Simulation summary

PbGaO(BO3) (space group Pnma) by DFT-HSE06 → calculated energy band gap 4.36 eV
YMg₅Ni (space group Cmcm) by DFT-r2SCAN → shear modulus 20.4 GPa, E-modulus 54.0 GPa, negative ratio of transverse to axial strain 0.32, crystal density 2.99 g/cc, K 49.5 GPa, A^U 6.3
Zn2GaSbO6 (space group R3) by DFT-HSE06 → calculated Eg^dir 3.43 eV, calculated Eg (with SOC) 3.43 eV, calculated minimum direct band gap with spin-orbit coupling 3.43 eV
Pd₄B (space group I4₁/amd) by DFT-r2SCAN → E_form -0.17 eV/atom
Sc₄RuCu₂Zn (space group R-3m) by DFT-r2SCAN → 3d orbital population per Zn atom (occupied states) 9.9, band center ε_3d − EF of occupied Zn states -7.31 eV
Gd2S3-type Y₂O₃ by DFT-r2SCAN → 4d orbital population per Y atom (occupied states) 1.2, centroid of the occupied Y 4d PDOS (E_VBM = 0) -2.32 eV, 2p orbital population per O atom (occupied states) 4.9, centroid of the occupied O 2p PDOS (E_VBM = 0) -1.73 eV
Na₂Ta₂SeS₃ (space group P3m1) by DFT-r2SCAN → distance to the convex hull 7 meV atom⁻¹, cohesive energy 4.98 eV/atom, crystal density 6.63 g/cc, SOC-corrected formation energy -1.290 eV/atom
Li₄Y₃BiS₈ (space group R-3m) by DFT-r2SCAN → electron band mass 0.62 m_0
Ba2LaZn (space group P4mm) by DFT-r2SCAN → nearest-neighbour La–Zn distance 3.17 Å, nearest-neighbour Ba–Zn distance 3.54 Å, Ba–Ba nearest-neighbor distance 4.00 Å
BaPdZn₃ (space group Cmcm) by DFT-r2SCAN → spectral reflectance R(λ) at 450 nm 57 %, spectral reflectance R(λ) at 550 nm 63 %, spectral reflectance R(λ) at 633 nm 64 %, spectral reflectance R(λ) at 650 nm 64 %
α-P3N5 (space group C2/c) by DFT-r2SCAN → effective electron mass at 2° to the a direction 0.51 m_0, electron effective mass me* along the b direction 0.97 m_0, electron effective mass me* at 2° from the (001) normal 7.8 m_0
YScZn₂ (space group P4/mmm) by DFT-r2SCAN → avg. Bader vol. (Y) 17.5 Å^3, avg. Bader vol. (Sc) 12.4 Å^3, avg. Bader vol. (Zn) 26.0 Å^3
Zr₅Co₂Ir (space group I4/mcm) by DFT-r2SCAN → 4d orbital population per Zr atom (occupied states) 3.1, band center ε_4d − EF of occupied Zr states -2.10 eV, 3d orbital population per Co atom (occupied states) 7.9, band center ε_3d − EF of occupied Co states -1.92 eV, 5d orbital population per Ir atom (occupied states) 7.9, band center ε_5d − EF of occupied Ir states -3.34 eV
Na₂Tm₂B₂TeO₁₀ (space group P2₁/c) by DFT-r2SCAN → electron band mass 0.70 m_0
In7Te10 (space group R32) by r²SCAN+rVV10 → shear modulus 12.1 GPa, E-modulus 30.3 GPa, negative ratio of transverse to axial strain 0.25, crystal density 5.59 g/cc, K 19.8 GPa, A^U 0.18
Y2MnIr3 (space group P63/mmc) by DFT-r2SCAN → avg. Bader vol. (Y) 14.2 Å^3, avg. Bader vol. (Mn) 12.2 Å^3, avg. Bader vol. (Ir) 22.1 Å^3